Computed values

Compound, Space group, System, Functional, Result
LiAg2SbSeS3, "Pc, No. 7", -, DFT (r2SCAN), B0 41 GPa
Na2SO3, "P-3, No. 147", "element: S, hole: whole", DFT (r2SCAN), energy of the first peak relative to the first inflection point 0.5 eV